With r2SCAN meta-GGA, we obtain for Zr6Sn2O (space group P4/mnc) a principal plasma energy ratio ħω_p,mid/ħω_p,max of 0.92, an integrated solar absorptance A_sol of an optically flat surface of 43 %, a visible light transmission (VLT) at 200 nm film thickness of 0.00 %, a localized surface plasmon resonance quality factor −ε_1/ε_2 at 555 nm of 0.00, an optical reflectivity at a wavelength of 555 nm of 49 % and an absolute reflectance anisotropy between polarizations at 555 nm of 5 points.